Simulation summary

LDA+SOC gives C11b Hf2Cu (-1.6% biaxial strain in the (001) plane) a density of states within about 0.2 eV of the Fermi level of 0.513 states/eV per atom and a mean Fermi velocity of 4.036 10⁵ m/s.
PET-MAD-S 1.6 (machine-learned potential) gives ordered Ga0.75Al0.25P0.5As0.5 (Cm) a volume of 21.6 Å³/atom.
SevenNet-l3i5 (machine-learned potential) gives 4H-SiC (P63mc) an energy relative to the R3m structure of 1.28 meV/atom.
DFT-PBE gives rocksalt HfC (-0.8% biaxial strain in the (001) plane) a volume of 12.4 Å³/atom.
PW91 predicts that YAlS3 (Pm-3m) (at 2.5 GPa) has a volume of 19.2 Å³/atom.
PET-OMat-S (machine-learned potential) gives ScHfCo2 (Pm-3m) a transverse speed of sound in a polycrystal of 2.569 km/s and an elastic Debye temperature of 341.8 K.
DFT-r2SCAN predicts that HP3-SiS2 (-4.5% uniaxial strain along [100], other dimensions held) has an energy relative to the unstrained cell of 9.114 meV/atom and a uniaxial stress, positive in tension of -3.033 GPa.
LAK gives TaSbS5 (I4mm) a density of states within about 0.2 eV of the Fermi level of 0.429 states/eV per atom.